- TlCuTiS3 in P21/m: r2SCAN (remark: doubtful) direction-averaged hole mass m$_h$ (harmonic mean) 1.019 m_0
- ordered Al$_{0.25}$In$_{0.75}$S in C2/m, #12, Cm ordering, 50% unlike pairs: PBEsol direction-averaged hole mass m$_h$ (harmonic mean) 0.411 m_0, energy relative to the Pm ordering -14.48 meV atom⁻¹
- C$_{12}$H$_{14}$N$_4$O$_6$Zn in P$\bar{1}$, #2, pressurized to 1 GPa: SG4 (remark: doubtful) direction-averaged hole mass m$_h$ (harmonic mean) 2.614 m_0
- alpha-oxygen (O), pressurized to 3 GPa: LDA (remark: doubtful) direction-averaged hole mass m$_h$ (harmonic mean) 3.586 m_0
- ordered ZnS$_{0.25}$Te$_{0.75}$ in P3m1, #156: r2SCAN direction-averaged hole mass m$_h$ (harmonic mean) 0.289 m_0
- 1T-PtS$_2$, +4.5% shear, axes [11$\bar{2}$0] and [0001]: rVV10 (remark: doubtful: the gap is so narrow that the bands may be inverted) direction-averaged hole mass m$_h$ (harmonic mean) 0.710 m_0
- Ruddlesden–Popper Ta$_2$SrK$_2$O$_7$: PBEsol direction-averaged hole mass m$_h$ (harmonic mean) 1.849 m_0
- C$_{32}$H$_{30}$O$_8$S$_2$ in P$\bar{1}$, #2, pressurized to 2 GPa: HISS (remark: doubtful) direction-averaged hole mass m$_h$ (harmonic mean) 6.728 m_0
- Mg$_2$Pb$_3$Se$_2$Te$_3$ in Immm, #71: PBEsol direction-averaged hole mass m$_h$ (harmonic mean) 0.287 m_0
- Al$_2$GaIn$_3$Sb$_5$P in Cm, #8, lattice fixed to that of In$_3$GaAl$_2$As$_5$P: r2SCAN direction-averaged hole mass m$_h$ (harmonic mean) 0.191 m_0, 50th-percentile optical transition energy 4.212 eV
- C$_6$H$_3$F$_3$ in C2/c, #15, pressurized to 4.5 GPa: HSE12 (remark: doubtful) direction-averaged hole mass m$_h$ (harmonic mean) 2.968 m_0
- ZrTeSe4 in C2/m: r2SCAN+D3(BJ) direction-averaged hole mass m$_h$ (harmonic mean) 0.178 m_0, shear modulus (VRH average) 21.40 GPa, VRH-averaged elastic modulus E 52.42 GPa, VRH Poisson's ratio 0.225